InSbS (C2/m); r2SCAN+rVV10; highest mode slope: 2.7 cm-1/GPa; highest mode Gruneisen parameter: 0.17; least Gruneisen parameter of modes from 50 cm-1: -0.2; bulk modulus: 18 GPa
ZnMn3O7 (R-3); r2SCAN+U; highest mode slope: 5.6 cm-1/GPa; highest mode Gruneisen parameter: 0.78; least Gruneisen parameter of modes from 50 cm-1: 0.0; bulk modulus: 99 GPa
LuMoO4 (C2/c, No. 15); r2SCAN+U; highest mode slope: 3.8 cm-1/GPa; highest mode Gruneisen parameter: 0.82; least Gruneisen parameter of modes from 50 cm-1: -0.8; bulk modulus: 173 GPa
X1-Lu2SiO5; DFT (r2SCAN); highest mode slope: 11.5 cm-1/GPa; highest mode Gruneisen parameter: 1.20; bulk modulus: 106 GPa [observed: Lu2SiO5 (C2/c): bulk modulus 135 GPa]
Pr2Mn2O3Se2 (I4/mmm); DFT (r2SCAN); highest mode slope: 3.1 cm-1/GPa; highest mode Gruneisen parameter: 0.53; least Gruneisen parameter of modes from 50 cm-1: -1.32; bulk modulus: 79 GPa
Ca19In8N7 (Fm-3m); DFT (r2SCAN); highest mode slope: 11.2 cm-1/GPa; highest mode Gruneisen parameter: 1.14; least Gruneisen parameter of modes from 50 cm-1: 0.53; bulk modulus: 51 GPa
BaSrNF (R3m, No. 160); DFT (r2SCAN); highest mode slope: 7.0 cm-1/GPa; highest mode Gruneisen parameter: 0.81; least Gruneisen parameter of modes from 50 cm-1: 0.81; bulk modulus: 51 GPa
MgFeSi2O6 (C2/c, No. 15); r2SCAN+U; highest mode slope: 7.3 cm-1/GPa; highest mode Gruneisen parameter: 0.82; least Gruneisen parameter of modes from 50 cm-1: -0.3; bulk modulus: 120 GPa
YNi2B2C (I4/mmm, No. 139); DFT (r2SCAN); highest mode slope: 6.3 cm-1/GPa; highest mode Gruneisen parameter: 0.96; least Gruneisen parameter of modes from 50 cm-1: 0.96; bulk modulus: 194 GPa [observed: bulk modulus 200 GPa (298 K, compression under pressure)]
Zn3BeSe4 (I-42m, No. 121); DFT (r2SCAN); highest mode slope: 11.4 cm-1/GPa; highest mode Gruneisen parameter: 1.68; least Gruneisen parameter of modes from 50 cm-1: -0.8; bulk modulus: 69 GPa
SrCu2Ge2 (I4/mmm, No. 139); DFT (r2SCAN); highest mode slope: 4.4 cm-1/GPa; highest mode Gruneisen parameter: 1.75; least Gruneisen parameter of modes from 50 cm-1: 1.65; bulk modulus: 80 GPa
ilmenite CdTiO3; DFT (r2SCAN); highest mode slope: 4.2 cm-1/GPa; highest mode Gruneisen parameter: 1.01; least Gruneisen parameter of modes from 50 cm-1: 0.91; bulk modulus: 167 GPa [observed: CdTiO3 (phase not stated): bulk modulus 214 GPa]
Ca10(PO4)6Se (P-3); DFT (r2SCAN); highest mode slope: 5.5 cm-1/GPa; highest mode Gruneisen parameter: 0.43; least Gruneisen parameter of modes from 50 cm-1: -0.2; bulk modulus: 88 GPa
Ti2B3 (Cmcm); DFT (r2SCAN); highest mode slope: 4.6 cm-1/GPa; highest mode Gruneisen parameter: 1.24; least Gruneisen parameter of modes from 50 cm-1: 0.96; bulk modulus: 239 GPa
Ga2AlN3 (Imm2); DFT (r2SCAN); highest mode slope: 4.9 cm-1/GPa; highest mode Gruneisen parameter: 1.39; least Gruneisen parameter of modes from 50 cm-1: 0.03; bulk modulus: 201 GPa
BaIn2O4 (P21/m, No. 11); DFT (r2SCAN); highest mode slope: 9.0 cm-1/GPa; highest mode Gruneisen parameter: 1.81; least Gruneisen parameter of modes from 50 cm-1: 0.5; bulk modulus: 110 GPa